Simulation summary

formula & system & method & remark & initial-state shift in Hf 4f core-electron binding energy (ΔCEBE) from its perfect-crystal value, for a single atom 3.1 Å from the defect center [eV] & initial-state shift in Hf 4f core-electron binding energy (ΔCEBE) from its perfect-crystal value, for a single atom 3.4 Å from the defect center [eV] & initial-state shift in Hf 4f core-electron binding energy (ΔCEBE) from its perfect-crystal value, for a single atom 3.9 Å from the defect center [eV] & initial-state shift in Hf 4f core-electron binding energy (ΔCEBE) from its perfect-crystal value, for a single atom 4.3 Å from the defect center [eV] \\
\hline
m-hafnium(IV) oxide & Cu_i-Mg_Hf, defect charge of +1 & r²SCAN & such values missed their lab check, which had only other elements & 0.28 & 0.44 & 0.44 & -0.02 \\